DFT results

## hexagonal lithium potassium sulphate
HSE06 hybrid DFT results
calculated largest gap near E_F: 7.274 eV
calculated energy gap between occupied and unoccupied states: 7.274 eV

## Ba2Si (space group Pnma), (001) surface, 10.0 Å film
HSE06 hybrid DFT results
valence band maximum below the vacuum level: 2.09 eV

## InGa₄Bi (space group P6/mmm)
DFT (PBEsol) results
E_f: 0.08 eV/atom

## Ba₃Ga₂ (space group C2/c)
DFT (PBEsol) results
remark: without LO-TO splitting
maximum zone-center phonon frequency (no LO-TO splitting): 179 cm⁻¹

## SrGaBi (space group Pnma), (110) face, 8.4 Å thick
r2SCAN meta-GGA results
mean distance to the closest neighbouring atom: 2.958 Å
film thickness (nucleus to nucleus): 7.928 Å
shortest interatomic distance d_min: 2.673 Å

## VNbW₂O₁₀ (space group P4mm), neutral vacant oxygen site (Va_O) (next to 1 Nb), 28 atoms per supercell
TM results
remark: doubtful: the moment doesn't fit the electron count, so bands are partly filled on this k-mesh
calculated largest gap near E_F: 1.950 eV
calculated energy gap between occupied and unoccupied states: 0.000 eV

## Ta₂Co₃Cu₃ (space group Cm), (010) face, 5.4 Å thick
DFT (PBEsol) results
average DOS within approximately ±0.2 eV of the Fermi level: 1.134 states/eV per atom

## YHBrI (space group P3̄m1), ultrathin sheet, thickness 1 layer
HSE06+BSE results
lowest direct exciton binding energy: 1.083 eV
excitation energy of the lowest-lying bright excitonic state: 3.360 eV

## YPtPdIn (space group F4̄3m), (110) face, 4.7 Å thick
HSE06 hybrid DFT results
average DOS within approximately ±0.2 eV of the Fermi level: 0.373 states/eV per atom

## MgLaIr2Ge2 (space group P-3m1), (10-10) surface, 7.5 Å film
DFT (PBEsol) results
remark: doubtful
average DOS within approximately ±0.2 eV of the Fermi level: 0.707 states/eV per atom

## Pb₄CdS₃Se₂ (space group I4mm)
DFT (PBEsol) results
remark: without LO-TO splitting
maximum zone-center phonon frequency (no LO-TO splitting): 211 cm⁻¹

## B2 VRu, (110) face, 6.3 Å thick
HSE12s results
calculated band gap E_g: 0.00 eV
measured: bulk VRu (CsCl type, Pm-3m): band gap = 0 eV (a metal, no gap)

## At₂Br (space group C2)
DFT-LDA results
E_f: -0.37 eV/atom

## Sc₂AsTe (space group P6₃/mmc), (112̄0) face, 7.8 Å thick
HSE06 hybrid DFT results
calculated band gap E_g: 0.00 eV

## BeP2 (space group P21/c), neutral Cu interstitial, 24-atom cell, Be-rich
r2SCAN meta-GGA results
E_form: 1.81 eV

## SrCaWO₅ (space group P1)
LAK results
remark: doubtful
orientationally averaged effective hole mass (harmonic average): 2.952 m_e

## Hf₂ZrSn₂S₁₀ (space group Cm), ultrathin sheet, thickness 1 layer
r2SCAN+rVV10 results
E_f: -1.26 eV/atom

## barium silicide, (010) surface slab, ≈8 Å thick, Ba → Ca substitution at the outermost Ba sites
HSE06 hybrid DFT results
work function: 3.64 eV

## HfTiPt2Se8 (space group C2), sheet, 1 layer
rVV10 results
E_f: -0.61 eV/atom

## La4BBrCl4 (space group C2/m)
HSE06 hybrid DFT results
calculated band gap E_g: 0.00 eV

## EuHgGeSe₄ (space group Ama2)
DFT (PBEsol) results
remark: doubtful
max. atomic spin moment m_s: 6.783 μ_B

## BaSrPdAg (space group F4̄3m), (110) face, 13.5 Å thick
r2SCAN meta-GGA results
work function: 2.15 eV

## Sc₄CNSeS (space group P2/m)
r2SCAN meta-GGA results
cell parameter a: 5.970 Å
lattice parameter b: 3.449 Å
c lattice constant: 6.298 Å
crystal density: 4.276 g/cm³
mean distance to the closest neighbouring atom: 2.402 Å
average distance from Se to its 6 nearest neighbors: 2.686 Å

## mercuric selenide (space group Pmn2₁), (100) face, 15.8 Å thick
HSE06 hybrid DFT results
E_surf: -0.23 J/m2